First-principles data

According to DFT (r2SCAN), Sr2InSn (P21/m) has an unscreened free-carrier plasma energy ħω_p of 2.13 eV, a minimum unscreened plasma energy over polarizations of 1.08 eV, a first (lowest) plasmon energy of 10.69 eV, a solar absorptance at zero transmittance of 56 %, a visible light transmittance of a 10 nm film of 28 % and a width of the energy range where the principal components of Re ε differ in sign of 0.31 eV. At the r2SCAN+U+rVV10 level, Cr2XeF10 (P-1) shows an elastic modulus c24 of -6.6 GPa, an elastic modulus c25 of 0.6 GPa, an elastic modulus c26 of 1.7 GPa, an elastic modulus c34 of -6.6 GPa, an elastic modulus c35 of 5.0 GPa and an elastic modulus c36 of 0.8 GPa. At the DFT (r2SCAN) level, LaPdP (P-6m2) shows an average interband ε₂ between 800 and 2500 nm of 4.7. According to DFT (r2SCAN), PdAuSnSb (P3m1) (remark: metallic, and in good metals electrons carry most of the heat) has a B/G ratio of 3.64, a longitudinal sound velocity vL of 3.63 km/s, a shear-wave speed cs of 1.63 km/s, an average sound velocity of 1.84 km/s, a Debye temperature θD of 196 K and a lower limit of lattice thermal conductivity of 0.49 W/m-K. According to r2SCAN+rVV10, SrPt2Bi4 (P42/mnm) has a spectral position of the reflectivity minimum of 420 nm and a reflectance at the dip minimum of 48 %. According to DFT (r2SCAN), Ca2Pt8Si (Amm2) has a Vzz(Ca) of 1.12 ×10²¹ V/m², a quadrupole asymmetry parameter for calcium of 0.55, an absolute value of the nuclear quadrupole coupling constant of calcium of 1.10 MHz, a Ca NQR frequency ν_NQR (highest line) of 0.229 MHz, a Vzz(Si) of -3.91 ×10²¹ V/m² and a quadrupole asymmetry parameter for silicon of 0.72. At the DFT (r2SCAN) level, FeNi2 (Cmcm) shows a volume-normalized absorption cross section of a small nanosphere in water (400–700 nm) of 14 μm²/μm³ and a volume-normalized absorption cross section of a small nanosphere in water (700–1350 nm) of 4.1 μm²/μm³. At the r2SCAN+rVV10 level, C16H32Cl2Ga2N2O2 (P-1) shows an average electron effective mass of 8.70 m_0. At the r2SCAN+rVV10 level, Rb2PdI3F (Amm2) shows an n-type DOS effective mass of 0.87 m_0, a Nc at 300 K of 2e+19 cm⁻³, a ΔE to next CB of 3.50 eV, a hole mass of 1.6 m_0, a density of states effective mass of holes of 3.0 m_0 and an effective density of states for holes at T = 300 K of 1.3e+20 cm⁻³. At the DFT (r2SCAN) level, Y3Cu4As4O2 (I4/mmm) shows an electron occupation of the 4p subshell per arsenic atom of 4.0, a DOS-weighted average of E − EF over occupied As 4p states of -3.69 eV, an electron occupation of the 2p subshell per oxygen atom of 4.9 and a DOS-weighted average of E − EF over occupied O 2p states of -4.22 eV. According to DFT (r2SCAN), Hf4Ir7Si6 (Im-3m) has an average interband ε₂ between 800 and 2500 nm of 2.6. According to DFT (r2SCAN), LiTbCu2P2 (P-3m1) has an elastic modulus c11 of 239 GPa, an elastic modulus c12 of 60.8 GPa, an elastic modulus c13 of 41.2 GPa, an elastic modulus c33 of 129 GPa, an elastic modulus c44 of 53.3 GPa and an elastic modulus c14 of -29.2 GPa. According to DFT (r2SCAN), TaNi4Ir (F-43m) has a nearest-neighbour Ni–Ni distance of 2.31 Å, a Ni–Ir nearest-neighbor distance of 2.73 Å and a Ta–Ni nearest-neighbor distance of 2.74 Å. According to DFT (r2SCAN), RbHPO3F (P21/c) has an enthalpy of formation of -2.3 eV atom⁻¹. According to DFT (r2SCAN), CaPd6Bi6 (Immm) has a Pd–Bi nearest-neighbor distance of 2.91 Å and a Ca–Bi nearest-neighbor distance of 3.15 Å. According to r2SCAN+rVV10, Y8IrGe3Te4 (R-3m) has a DOS at the Fermi level of 0.39 per eV per atom.